{"compound": "amorphous InGaZnO4 (cooled at 3 K/ps)", "system": "Ga atom (bonded to 4 O at 1.80 to 1.89 Å), defect-free, quenched sample 5", "method": "DFT (r2SCAN)", "remark": "such values missed their lab check; a learned potential made the glass", "⁷¹Ga quadrupole coupling constant (C_Q) [MHz]": 16.3, "asymmetry parameter of the nuclear quadrupole interaction": 0.72}